First-principles data

crystal & symmetry & functional & E$_f$ [eV/atom] \\
\hline
SrCo(PO$_4$)$_2$ & C2/m, monoclinic & r2SCAN+U & -2.3 \\
Ag$_2$S$_2$O$_7$ & P$\bar{1}$, triclinic & DFT (r2SCAN) & -1.1 \\
Yb & Fm$\bar{3}$m, cubic & DFT (r2SCAN) & 0.0 \\
ordered SiTe$_{0.5}$Se$_{1.5}$ & Cm, monoclinic & r2SCAN+rVV10 & -0.4 \\
TaRhP & Pnma, orthorhombic & DFT (r2SCAN) & -0.9 \\
La$_2$SnO$_2$ & I4/mmm, tetragonal & DFT (r2SCAN) & -2.7 \\
NiGaCr4S8 & F-43m & DFT (r2SCAN) & -1.0 \\
YCuZnP$_2$ & P3m1, trigonal & DFT (r2SCAN) & -0.9 \\